DFT results

At the r2SCAN meta-GGA level, a sheet of CdPSe3 (remark: doubtful) shows a wavenumber of the lowest-lying optical phonon at the Brillouin zone centre (negative if imaginary) of 22.59 cm⁻¹.
According to rSCAN, a 2D form of Ge2WCrTe6 (+4.8% in-plane biaxial strain) has a net spin moment of 0.59 μB/atom.
At the WC level, Y3TlZnP4 (P-43m) (under biaxial strain of +1.6% in the (001) plane, other dimensions fixed) shows a calculated energy gap of 0.95 eV.
At the r²SCAN+D3(BJ) level, chalcopyrite cadmium tin arsenide (I-42d) shows an elastic stiffness coefficient c44 of 35.29 GPa, a polycrystalline Poisson's ratio ν (Hill average) of 0.308, a longitudinal wave velocity of the polycrystalline aggregate of 4.045 km s⁻¹, a transverse elastic wave velocity in the polycrystal of 2.130 km s⁻¹ and a Debye temperature Θ_D from the average sound velocity of 233.7 K. As measured, it has a transverse speed of sound of 2.06 km/s and a Debye temperature of 234.4 K (T -> 0 K).
According to HSE06@PBE, KYS2 (R-3m) (-3% biaxial strain in the (0001) plane) has a calculated minimum direct band gap of 3.950 eV.
According to MACE-MPA-0 (machine-learned potential), ordered InGa0.5Al0.5O3 (Cm) (ε_biax = +3% in the (001) plane) has a cell volume per atom of 12.8 Å3/atom.
According to PBEsol+D3(BJ), In2AlAs2Sb (Imm2) (-2% strain applied along the [001] axis) has a calculated energy gap of 0.22 eV.
According to SevenNet-l3i5 (machine-learned potential), LiBiO3 (lithium bismuthate) (R32) has a bulk modulus K of 89 GPa.
According to r2SCAN meta-GGA, szomolnokite (H2FeSO5) (C2/c) (+1.5% shear strain between [100] and [010]) (remark: not the ground state) has a maximum local spin moment of 3.678 μB, a strain energy per atom of 0.222 meV per atom and a τ of 0.410 GPa.
According to GFN1-xTB (tight binding), Al3P2As (Imm2) has a Debye temperature Θ_D from the average sound velocity of 423.6 K.
According to SevenNet-l3i5 (machine-learned potential), GeIn2S2Te2 (Imm2) has a cell volume per atom of 30.4 Å3/atom.
At the DFT (PBE) level, TiAs (titanium arsenide) (Fm-3m) shows a cell volume per atom of 17.5 Å3/atom.